Simulation summary

CoNi3Cu2In2 (Fmmm)
functional: r2SCAN
remark: doubtful: the cell and its end members may not have kept one structure
formation energy referenced to the P4/mmm phases of Ni2CuIn and Co2CuIn: 18.32 meV/atom

InCuNiCo (Pmmm)
functional: r2SCAN+rVV10
remark: doubtful: the cell and its end members may not have kept one structure
formation energy referenced to the P4/mmm phases of Ni2CuIn and Co2CuIn: 13.84 meV/atom